DFT results

Crystal & Case & Theory & Remark & Result \\
\hline
O-vacancy defect near the interface between SiO$_2$ and GaN(1-100) & d = 4.3 Å from interface 2 into a-SiO$_2$, local coordination 2 × Si & HSE & one site in one model; a metastable level; not converged with the cell's size; this method missed its lab check & ε(+2/+1) − E$_{VBM}$, GaN 2.79 eV; distance below the GaN CBM of the Fermi level at which charge states +2 and +1 have equal formation energy 0.42 eV; E(+2/+1) − E$_V$, with E$_V$ of amorphous SiO$_2$ 3.93 eV; E$_c$ − E(+2/+1), amorphous SiO$_2$ 3.55 eV \\
an N vacancy near the interface of Si3N4 on the polar faces of GaN & 5.3 Å into the amorphous Si3N4 from interface 2, the N face, (000-1), of GaN against Si3N4, at a site bonded to 3 Si & HISS & one site in one model; a metastable level in HSE06; includes a wider rearrangement of the stack; not converged with the cell's size; the same calculation in HSE06 missed its lab check & ε(+3/+2) − E$_{VBM}$, GaN 2.35 eV \\
H interstitial near where pseudomorphic Al$_{0.5}$Ga$_{0.5}$N meets the (0001) face of GaN & 5.3 Å from interface 1 on the GaN side, Ga-polar GaN(0001)/Al$_{0.5}$Ga$_{0.5}$N, bound to 1 N in the +1 charge state and 3 Ga in the -1 state & r²SCAN & one site in one model; the same calculation in HSE06 missed its lab check & ε(+1/-1) − E$_{VBM}$, GaN 2.29 eV \\
an O vacancy near the interface of Al2O3 on GaN(0001) & 1.1 Å into the amorphous Al2O3 from interface 1, the Ga face, (0001), of GaN against Al2O3, at a site bonded to 2 Al + 1 Ga & HISS & one site in one model; a metastable level in HSE06; includes a wider rearrangement of the stack; not converged with the cell's size; the same calculation in HSE06 missed its lab check & ε(+1/0) − E$_{VBM}$, GaN 3.04 eV \\
N vacancy near the interface of Al$_{0.25}$Ga$_{0.75}$N strained in-plane to the GaN(0001) lattice & GaN (000-1) N-face against Al$_{0.25}$Ga$_{0.75}$N, interface 2, 6.2 Å into GaN, site bonded to 4 Ga & TASK & one site in one model; a metastable level in HSE06; the same calculation in HSE06 missed its lab check & ε(+3/+2) − E$_{VBM}$, GaN 0.06 eV \\